Calculated properties

hydroxylated α-cristobalite SiO$_{2}$(101) (single silanols, 4.9 OH/nm²), N atom (in Cl2H3HfN2; bonded to 2 H, N and Hf) of the adsorbed product of the step O-HfCl3* + N2H4 → O-HfCl2(NHNH2)* + HCl (earlier: HfCl4 binds at O-H and loses Cl as HCl), coverage 0.61 per nm² / HSE06 ΔSCF on r²SCAN+rVV10 geometries (remark: its lab check passed, but had no case like this; the product may have lower forms) / N 1s binding energy (referenced to the vacuum level of the adsorbate-free surface, calibrated to one measured line) 406.72 eV
β-Si$_{3}$N$_{4}$(0001) surface with 6.0 NH$_{2}$ and 6.0 NH groups per nm², surface N atom (bonded to 2 H and Si, and to In of the adsorbate; donating an H bond to N; level with the adsorbate-free surface's top heavy atom; one of 2 alike) beside the adsorbed product of the step N-InMe2* + NH3 → N-InMe(NH2)* + CH4 (earlier: InMe3 binds at N-H and loses Me as CH4), coverage 0.67 per nm² / HSE06 ΔSCF on r²SCAN+rVV10 geometries (remark: its lab check passed, but had no case like this; the product may have lower forms) / N 1s binding energy (referenced to the vacuum level of the adsorbate-free surface, calibrated to one measured line) 402.75 eV / E$_{B}$(N 1s) − E$_{B}$(substrate N 1s) 2.31 eV